Simulation summary

PET-MAD-S 1.6 (machine-learned potential) run on tantalum niobium sulfide Ta5NbS8 (space group #6) finished: enthalpy of formation = -1.22 eV atom⁻¹